Calculated properties

[a thermal average over PBEsol's bands (fitted to HSE06's, with spin-orbit coupling)] rhombohedral Ba2PCl (space group R-3m, no. 166), carriers: holes (remark: not converged): hole conductivity effective mass (HSE06 bands) = 3.950 m_e